Calculated properties

r2SCAN+rVV10 predicts that La7BiSb2N2 in I4/mmm has a formation energy of -1.27 eV/atom.